Simulation summary

Calculations on the Li(Ti) defect in tetragonal O₃PbTi (space group P4mm) with HSE06 hybrid DFT (remark: this charge state isn't settled) yield a shortest Li–O bond length, q = -1 of 2.00 Å, a magnitude of the Li displacement from its lattice site for defect charge -1 of 0.19 Å, a shortest Li–O bond length, q = -3 of 1.94 Å and a magnitude of the Li displacement from its lattice site for defect charge -3 of 0.21 Å.